DFT results

[a fit to the RPA's screening (on r2SCAN's bands)] AgGaSeTe (I212121, No. 24): inverse screening length = 1.18 Å⁻¹
[r²SCAN] CuLaNiSn2 (P4/nmm, No. 129), (100) surface plane, spin-restricted: WF = 4.1 eV